{"formula": "am-Al2O3 with a surface OH concentration of 7.2 per nm²", "case": "surface Al atom (bonded to 4 O, and to C of the adsorbate; 1.5 Å below the adsorbate-free surface's top heavy atom) beside reacted AlMe3 (split into C2H6Al (on O) and CH3 (on Al)), coverage 0.90 per nm²", "xc": "HSE06 ΔSCF on r²SCAN+rVV10 geometries", "remark": "its lab check passed, but had no case like this; one small patch, and a learned potential made the glass; the surface is metastable, as it has a lower form; its calibration, in a metal, may not carry over; other products may be lower", "core-level Al 2p3/2 binding energy (from the vacuum level of the adsorbate-free surface, calibrated to one measured line) [eV]": 78.90}
{"formula": "clean RuAl(110) surface", "case": "surface Al atom (bonded to 6 Ru and 3 Al, and to O of the adsorbate; level with the adsorbate-free surface's top heavy atom) beside intact adsorbed OH, coverage 1.00 per nm²", "xc": "r²SCAN ΔSCF on r²SCAN+rVV10 geometries", "remark": "its lab check passed, but had no case like this; its calibration, in a metal, may not carry over", "core-level Al 2p3/2 binding energy (from the Fermi level, calibrated to one measured line) [eV]": 72.32}